{"formula": "Ta(NtBu)(NEt2)3 adsorbed on bare bixbyite In2O3(111)", "case": "molecularly adsorbed at 0.56 per nm²", "xc": "r2SCAN+rVV10", "shortest adsorbate–surface N–In distance [Å]": 2.35, "shortest adsorbate–surface Ta–O distance [Å]": 2.31, "largest Δr(Ta–N) upon adsorption [Å]": 0.179, "largest Δr(C–N) upon adsorption [Å]": 0.028, "largest C-C bond length change, adsorbed minus free molecule [Å]": -0.015}
{"formula": "amorphous In-Ga-O with In:Ga = 1:1", "case": "Ga atom (bonded to 4 O; 3.96 Å from the defect) at an O vacancy (charge 0; the missing O was bonded to 1 In and 2 Ga; nearest metals In at 1.5 Å, Ga at 1.8 Å, Ga at 2.5 Å, Ga at 3.0 Å and Ga at 3.6 Å)", "xc": "r2SCAN", "remark": "not checked against measurements; a learned potential made the glass; with the core hole its sign may differ", "initial-state Ga 1s core-level binding energy shift relative to the Ga average in the defect-free film [eV]": -0.43, "initial-state Ga 1s core-level binding energy shift relative to the same atom in the defect-free structure [eV]": 0.06}
{"formula": "otherwise adsorbate-free AlN(11-20)", "case": "reaction NH3(g) + Cl* → NH2* + HCl(g) (exchange with a surface group; the molecule's H atom bonds to the surface group's Cl atom, and the rest of the molecule stays on the surface) at a surface Al atom, H* on a neighboring N, 1.07 nm² periodic cell", "xc": "r2SCAN+rVV10", "ZPE correction to E_ads (before reaction) [eV]": 0.12, "ΔZPVE from isolated reactants to isolated products [eV]": -0.08}
{"formula": "HfZrO4", "sg": "P-1", "case": "Cd on Zr's site, an ordered alloy", "xc": "r2SCAN", "Bader charge of the Cd atom in charge state -2 [e]": 1.37}